[r2SCAN+D3(BJ)] orthorhombic ZnHgMg2TeSe3 [Pmm2, orthorhombic] (remark: doubtful: it includes the strain energy of another functional's geometry): heat of formation = -0.89 eV per atom
[PET-OMat-S (machine-learned potential)] tetragonal Rh2TiTa3 [P4mm, tetragonal] (remark: doubtful: the cell is unstable against strain in DFT): elastic modulus C11 = 193.5 GPa, elastic modulus C12 = 232.6 GPa, elastic modulus C13 = 162.9 GPa, elastic modulus C33 = 225.2 GPa, elastic modulus C44 = 78.76 GPa
[DFT (PBEsol)] rhombohedral PtBa2 [R-3m, rhombohedral]: elastic modulus C13 = 8.77 GPa, elastic modulus C33 = 14.63 GPa, elastic modulus C44 = 4.44 GPa, directionally averaged bare plasma frequency = 2.586 eV, basal-plane Drude plasma energy ħω_p = 2.607 eV, c-axis Drude plasma frequency = 2.545 eV
[HSE12s] monoclinic Ga2AuPt3Mg4 [C2, monoclinic], +1% biaxial strain parallel to (001): atomic volume = 18.0 Å^3/atom